Computed values

Sc6Zn2Cd3Si (space group Amm2) | N12 (remark: doubtful: it includes the strain energy of another functional's geometry) | energy of mixing from Sc6Zn5Si and Sc6Cd5Si in the Cmmm structure: 18.18 meV/atom